We ran HSE06 on a Ga vacancy with added H near the interface of amorphous SiO2 on β-Ga2O3(-201) (2.5 Å into the β-Ga2O3 from interface 1) (remark: one site in one model) and found that its net spin polarization N↑ − N↓ in charge state +1 is 1 Bohr magnetons, its distance from the H atom to its nearest bonded neighbor, O, in the +1 charge state is 0.968 angstrom, its IAO-based partial atomic charge on H at total charge +1 is 0.41 e and its Hirshfeld spin population of the most spin-polarized atom, O, charge state +1 is 0.69 Bohr magnetons.
We ran DD-PBE0 on HSE06 geometries on a Ti–vacancy defect pair (Ti_Mg–Va_Mg) in Mg1 O1 (charge -1, spin 1/2, about Cs symmetry, nucleus: O with 5 Mg at 2.10 to 2.13 Å and 1 Ti at 2.17 Å, 2.17 Å from the atom with the most spin) and found that its ¹⁷O hyperfine coupling (Axx + Ayy + Azz)/3 is 0.94 MHz, its ¹⁷O anisotropic HFCC A_aniso (A∥ = A_iso + 2A_aniso) is -2.26 MHz, its eQV_zz/h at the ¹⁷O nucleus is -0.74 MHz and its Voronoi spin population of the atom is 0.016 electrons.
When aqueous [Hf(C2H4NO2)2(OH)4]²⁻ (pentagonal bipyramidal, singlet, ligand bound by 2 amine N and 1 carboxyl O; ligand, in any protonation state: glycinate) is calculated with B3LYP-D4/C-PCM with 12 explicit outer waters, the average bond distance between Hf and the carboxyl O of the ligand is 2.256 angstrom, the average Hf–N(amine) bond length is 2.417 angstrom, the average Hf–O(hydroxide) bond length is 2.101 angstrom, the number of hydrogen bonds accepted from the solute by outer-shell water molecules is 1 and the total number of HBs accepted from the outer solvating waters is 11.
When Pd migration by the vacancy mechanism in MoP [P-6m2] (on Mo's site, paired with a vacancy of Mo) is calculated with r2SCAN (remark: a structure wasn't relaxed in its final electronic state), the q_Bader(Pd) at the transition state is -0.02 e, the magnetic moment of Pd at the transition state is 0 Bohr magnetons, the relaxation volume at the saddle point is 6.8 Å3, the d_min(Pd-P) at the TS is 2.46 angstrom and the d_min(Pd-Mo) at the TS is 3.18 angstrom.